Calculated properties

formula  symmetry  method  formation energy per atom [eV/atom]  observed
BeCN2  #217  PBE  -0.45  -
GeP  F-43m  r2SCAN+rVV10  0.33  GeP (C2/m): formation enthalpy = -21 kJ/mol (298.15 K)
K2AlIO6  #225  PBE  -1.29  -
RbTlBr3  #99  r2SCAN+rVV10  -1.19  -
Y4Pt3Hg  #6  r2SCAN  -1.15  -
NaMn2P2  #164  r2SCAN  -0.59  -
BaFe2O3  #44  r2SCAN+U  -1.95  -
TlAsO3  R-3  r2SCAN  -1.25  -
La3SbSe3  Pnma  HSEsol  -1.96  -
cubic Laves phase HoPt2  -  PBE  -1.10  -
Li2YBiI6  P21/m  r2SCAN+D4  -1.23  -
ScRh2In  #225  r2SCAN  -0.93  -